{"compound": "CuAu-type InGaP2", "method": "GGA-PBEsol", "V/N [Å³/atom]": 22.6}